## ZrAg2 [I4/mmm, #139], (100) surface, t_film = 5.3 Å
PBEsol results
surface energy γ: 1.74 J m⁻²

## NbW3Se8 [Pmm2, #25], selenium-site iodine (site 2 of 4), 1 of 16 replaced
GFN1-xTB (tight binding) results
DOS within ~0.4 eV of EF: 0.251 states/eV per atom

## Hf4AlP [P4/mcc], Y substituting for Hf, 1 in 16
r²SCAN+rVV10 results
DOS within ~0.4 eV of EF: 0.629 states/eV per atom

## InGa3P2As2 [Cm, #8], (010) surface, t_film = 10.0 Å
PBEsol results
E_vac − E_CBM: 4.28 eV

## ZrSc3Co8Al4 [Pm-3m]
MACE-MPA-0 (machine-learned potential) results
volume: 13.6 Å^3/atom

## Pb2Sn2Te3Se [Cm]
SOGGA11 results
remark: doubtful: it includes the strain energy of another functional's geometry
formation energy from the elements: -0.36 eV/atom

## BaSrPdAg [F-43m, #216], neutral vacant strontium site, pure-element reservoirs, 32-atom supercell
HSE06 results
remark: doubtful: it includes the strain energy of another functional's geometry
energy of formation: 1.21 eV

## Ba2Pt6GeAs [R-3m, #166]
r2SCAN results
lattice parameter along the a axis: 6.713 Å
c lattice constant: 16.71 Å
ρ_calc: 12.17 g cm⁻³
average nearest-neighbor distance: 2.624 Å
closest atom–atom distance: 2.449 Å

## PdNiF2 [R-3m], (11-20) surface, 7.1 Å film
PBEsol results
DOS within ~0.2 eV of EF: 0.890 states/eV per atom
DOS spin polarization near EF: -44.59 %
largest single-site spin moment (m_max): 1.492 Bohr magnetons

## Ti8Al [I4/mmm, #139], (001) surface, t_film = 7.9 Å
vdW-DF3-opt2 results
DOS within ~0.2 eV of EF: 1.606 states/eV per atom

## V3Cr5 [P4/mmm], (110) surface, 10.1 Å film
HSE06 results
DOS within ~0.2 eV of EF: 0.639 states/eV per atom

## Mo2IrCo [P4/mmm], (110) surface, 3.8 Å film
HSE06 results
WF: 4.48 eV

## LaPd8In2 [P-1, #2], palladium-site gold (site 4 of 4), 1 of 24 replaced
MS0 results
DOS within ~0.4 eV of EF: 0.434 states/eV per atom

## TiV2WN2 [Imm2]
LDA results
remark: doubtful: it includes the strain energy of another functional's geometry
formation energy from the elements: -1.07 eV/atom

## RbNaCuAs [Ama2]
PET-OMat-S (machine-learned potential) results
formation energy from the elements: -0.28 eV/atom

## ordered Sc0.5In0.5N [P-4m2, #115], neutral vacant scandium site, supercell size: 32 atoms
r2SCAN results
net spin magnetic moment per cell: 3 Bohr magnetons
largest single-site spin moment (m_max): 0.593 Bohr magnetons

## MoAl [P4/nmm, #129]
HISS results
bulk elastic modulus: 193 GPa

## Ir2Si [Fm-3m], (110) surface, 11.9 Å film
r2SCAN results
average nearest-neighbor distance: 2.404 Å
vertical distance between the film's topmost and bottommost nuclei: 9.865 Å
closest atom–atom distance: 2.397 Å

## Ti3TaAl8 [Amm2, #38], titanium-site niobium (site 1 of 3), 1 of 9 replaced
PBEsol results
DOS within ~0.4 eV of EF: 0.440 states/eV per atom

## half-Heusler MgCuSb, neutral antimony self-interstitial, supercell size: 24 atoms
r2SCAN results
remark: doubtful: a label or description may not fit the structure that was computed
DOS within ~0.4 eV of EF: 0.222 states/eV per atom

## γ-gallium selenide [R3m, #160], selenium-site molybdenum (site 2 of 2), 1 of 14 replaced
SevenNet-l3i5 (machine-learned potential) results
remark: doubtful: it includes the strain energy of another functional's geometry
ΔE_sub: 4.42 eV

## Mg4ScZn5 [P4/mmm], (101) surface, 12.8 Å film
PBEsol results
WF: 3.90 eV

## NaRhF6 [Fm-3m, #225], (001) surface, t_film = 8.3 Å
SevenNet-l3i5 (machine-learned potential) results
surface energy γ: 0.09 J m⁻²

## TiMo2GaC2 [P6_3/mmc, #194], neutral gallium-on-titanium antisite, pure-element reservoirs, 48-atom supercell
LDA results
remark: doubtful: it includes the strain energy of another functional's geometry
energy of formation: 5.40 eV

## Co4PdNi [P-6m2, #187], (11-20) surface, t_film = 7.6 Å
PBEsol results
DOS within ~0.2 eV of EF: 1.070 states/eV per atom
DOS spin polarization near EF: -74.36 %
largest single-site spin moment (m_max): 1.967 Bohr magnetons

## Y2IrNiAl [Imm2, #44]
BEEF-vdW results
DOS within ~0.4 eV of EF: 0.761 states/eV per atom

## Cd6SSeTe4 [P3m1], neutral Se-on-Te antisite (site 1 of 4), 36-atom cell, from the pure elements
r²SCAN+D3(BJ)-ATM results
remark: doubtful: it includes the strain energy of another functional's geometry
energy of formation: -0.39 eV

## Ag2CdGeSe2Te2 [C2, #5]
HISS+SOC results
calculated largest eigenvalue gap in the neighborhood of the Fermi level: 0.965 eV
calculated ε(lowest unoccupied) − ε(highest occupied): 0.965 eV

## Cs2CdAsH [P2_1/m, #11], (100) surface, t_film = 21.7 Å
N12-SX results
calculated bandgap energy: 1.31 eV

## Ta4Cr7Mo [P2/m, #10], dopants on mutually distant sites
rev-vdW-DF2 results
DOS within ~0.4 eV of EF: 1.078 states/eV per atom

## KFeAgF6 [C2, #5], (100) surface, t_film = 5.9 Å
HSE12 results
net magnetic moment μ: 0.44 Bohr magnetons per atom

## TaIr [Pmma, #51], iridium-site cobalt (site 2 of 2), 1 of 12 replaced
PBEsol results
DOS within ~0.4 eV of EF: 0.788 states/eV per atom